Computed values

compound, symmetry, system, theory, remark, result
KRuO₃(010) slab, "P2₁/c, #14", 8.2 Å thick film, WC, doubtful, electron affinity (EA) 3.49 eV
Sc₂InN₃, "P4/mmm, #123", "Se replacing N (next to 1 In and 5 Sc), 1 out of 24", HSE06, -, calculated maximum gap around the Fermi energy 0.982 eV; calculated energy gap between occupied and unoccupied states 0.000 eV
Pd₈InSn₂(001) slab, "Immm, #71", 6.1 Å thick film, r²SCAN, -, workfunction 4.88 eV
VNi₁₂Ga₃, "P4/mmm, #123", -, MACE-MPA-0 (machine-learned potential), -, G_Hill 89.90 GPa; VRH Young's modulus 232.1 GPa; elastic stiffness c11 264.3 GPa; elastic stiffness c12 146.8 GPa; elastic stiffness c13 146.2 GPa; elastic stiffness c33 259.0 GPa
CsKZnSn, "Amm2, #38", -, HSE12, -, calculated maximum gap around the Fermi energy 0.929 eV; calculated energy gap between occupied and unoccupied states 0.929 eV
Ce₂Fe₁₂P₇, "P6̄, #174", -, PBEsol, -, cell length a 8.878 Å; lattice parameter c 3.608 Å
La₃NPBi(010) slab, "P2₁/m, #11", 8.6 Å thick film, r²SCAN, -, electron affinity (EA) 2.23 eV
CaPtAl2, R3m, -, HSE06, -, density of states within about 0.2 eV of the Fermi energy 0.333 states/eV per atom; mean Fermi speed 8.376 10⁵ m/s
RbMg₄Sb₃, "R3̄m, #166", "neutral vacant Rb site, 32-atom supercell, elemental reference states", r²SCAN, -, E_form 2.70 eV
Ir₃Co₄Pt(110) slab, "P4mm, #99", 7.5 Å thick film, r²SCAN, -, workfunction 5.10 eV
TaNbRu, "Fmm2, #42", -, r²SCAN, -, G_Hill 66.88 GPa; VRH Young's modulus 183.4 GPa; enthalpy of mixing ΔH_mix from the I4/mmm end members Ta₂Ru and Nb₂Ru -1.682 meV atom⁻¹; VRH Poisson's ratio 0.371; isotropic aggregate V_P 5.099 km/s; polycrystalline transverse sound velocity 2.307 km/s
Ag₂SiSe₃(100) slab, "Cmc2₁, #36", 6.0 Å thick film, revTPSS, -, ionisation energy 5.42 eV
Sn7GeO8, P4mm, "Pb substituting for Sn (site 3 of 5), 1 in 14", PET-OMAD-S (machine-learned potential), doubtful: it includes the strain energy of another functional's geometry, substitution energy 0.40 eV
Ta₂Nb₆AsP₇, "Amm2, #38", "Mo replacing Nb (site 4 of 4), 1 out of 12", r²SCAN, -, cell length a 3.351 Å; lattice parameter b 6.676 Å; lattice parameter c 22.90 Å; mean distance between the dopant and its 6 nearest neighbours 2.531 Å; change in average atomic volume -0.730 %
K₁₆Au₄TeCl₁₁, "I4/mmm, #139", -, M11, doubtful, calculated maximum gap around the Fermi energy 5.584 eV
W₂TiMoS₈, "Pmm2, #25", "neutral vacant S site (next to 2 Ti and 1 W), supercell of 24 atoms", r2SCAN+D3(BJ), "doubtful: the average over energy may be far from the value at the Fermi level itself, and can even change the other way", density of states within about 0.4 eV of the Fermi energy 0.155 states/eV per atom
Cu2Al2S3Te, C2, "Sb substituting for Te, 1 in 4", r2SCAN+D3(BJ), -, substitution energy 1.59 eV
Mn5Si3-type Zr₅Si₃, "P6₃/mcm, #193", "Cu replacing Si, 1 out of 12", r2SCAN+rVV10, -, density of states within about 0.4 eV of the Fermi energy 0.546 states/eV per atom
ilmenite nickel titanium oxide, "R3̄, #148", "Pt replacing Ti, 1 out of 8", HSE06, -, calculated maximum gap around the Fermi energy 3.529 eV; calculated energy gap between occupied and unoccupied states 3.529 eV; net magnetic moment of the simulation cell (spin only) 16 μB; maximum local spin moment 1.720 μB
Ta₄Nb₅(100) slab, "I4/mmm, #139", 14.7 Å thick film, r²SCAN, -, workfunction 3.59 eV
Ti₂Nb₃N₅(010) slab, "C2/m, #12", 6.5 Å thick film, HSEsol, -, density of states within about 0.2 eV of the Fermi energy 0.330 states/eV per atom
ScAg₂Zn(001) slab, "Cmcm, #63", 9.2 Å thick film, r²SCAN, -, surface energy 1.21 J m-2
Nb₅S₂, "I4/mmm, #139", -, MACE-MPA-0 (machine-learned potential), -, heat of formation -0.59 eV/atom
Ti₃VTe₆, "R3̄, #148", "neutral vanadium on the Ti site (6-fold site), supercell of 30 atoms", PBEsol, -, density of states within about 0.4 eV of the Fermi energy 0.715 states/eV per atom; near-E_F spin polarization 13.93 %; net magnetic moment of the simulation cell (spin only) 7.145 μB; maximum local spin moment 1.827 μB
Al₂AsSb(112̄0) slab, "P3m1, #156", 10.4 Å thick film, HSE06, -, surface energy 0.55 J m-2
cadmium silicon diphosphide chalcopyrite, -, "Sb replacing Cd, 1 out of 8", r2SCAN+SOC, doubtful, substitution energy 2.83 eV
Ti₄SnPN₂, "P6̄m2, #187", "Zr replacing Ti (site 2 of 2), 1 out of 16", LDA, -, density of states within about 0.4 eV of the Fermi energy 0.520 states/eV per atom
Zr₂FePd(110) slab, "P4/mmm, #123", 4.5 Å thick film, PBEsol, -, surface energy 1.56 J m-2
Ti₄Rh₅Cu, "P4/mmm, #123", "Ni replacing Cu, 1 out of 4", PBEsol, -, cell length a 3.114 Å; lattice parameter c 14.48 Å; mean distance between the dopant and its 10 nearest neighbours 2.621 Å; change in average atomic volume -0.113 %
L12 TiPd₃, -, "Mn replacing Ti, 1 out of 8", HSE06, -, substitution energy 0.02 eV
FrNa2P, Pmmn, "neutral P vacancy, 32-atom cell", r²SCAN, -, mean outward NN displacement Δr around the defect 0.102 Å; largest host-atom relaxation distance 0.169 Å
Sc₂PtPd(110) slab, "Fm3̄m, #225", 9.2 Å thick film, MS-PBEl, doubtful, density of states within about 0.2 eV of the Fermi energy 0.569 states/eV per atom